Crystal & Case & Theory & Remark & Highest zone-center phonon [cm-1] \\
\hline
orthorhombic platinum monogermanide & under biaxial strain of -1.5% in the (100) plane & SevenNet-0 (machine-learned potential) & without LO-TO splitting & 198 \\